Crystal	Symmetry	System	Functional	Remark	C_Q(⁹⁵Mo) [MHz]
wurtzite GaN	-	interstitial Mo (Moᵢ), charge +3, spin 3/2, about Cs symmetry, nucleus: Mo with 6 N at 2.04 to 2.45 Å and 5 Ga at 2.44 to 2.69 Å, part of the defect and with the most spin	DD-PBE0 on HSE06 geometries	not checked against measurements	0.92
bixbyite In2O3	Ia-3	Mo on In's site next to interstitial F, charge +1, spin 1/2, on the In site with 6 O at a mean 2.19 Å, about C1 symmetry, nucleus: Mo with 6 O at 1.85 to 2.18 Å and 1 F at 2.07 Å, part of the defect and with the most spin	PBEsol on HSE06 geometries	not checked against measurements	-4.57